First-principles data

BaSrBi4O12 (C2/m) | SevenNet-l3i5 (machine-learned potential) | bulk modulus B0: 63 GPa
HfZr2C3 (I4/mmm), B-for-C substitution (B_{C}) (next to 4 Hf and 2 Zr), 1 in 15 | HSE06 | mean density of states in a window of roughly ±0.4 eV centred on EF: 0.150 states/eV per atom